CdZr(AsO4)2 (I-4m2) was studied in r2SCAN meta-GGA, where its ρ equals 5.44 g/cm³, its E_hull (compound itself excluded from the hull) equals 12 meV per atom and its cohesive energy equals 4.91 eV atom⁻¹.